Task: estimate the DFT-PBE result for Li4BO2I3 (space group C2).
Answer: net spin moment 0.0 μ_B/atom

Task: estimate the DFT-PBEsol result for tetragonal CuPt5O8 (space group #115).
Answer: V/N 12 Å3/atom

Task: estimate the DFT-PBE result for tetragonal NbGa5 (space group #123).
Answer: formation energy from the elements -0.1 eV/atom

Task: estimate the DFT-PBE result for tetragonal Ta2NbB2 (space group #127).
Answer: V/N 13 Å3/atom